1. gas-phase addition MoO2Br2 + SiH3N(CH3)2 → MoO(N(CH3)2)(SiH3O)Br2: PW6B95-D3(BJ)//ωB97X-D3(BJ) (remark: not checked against measurements) enthalpy of the singlet transition state relative to the separated reactants at 298 K 8.4 kJ mol⁻¹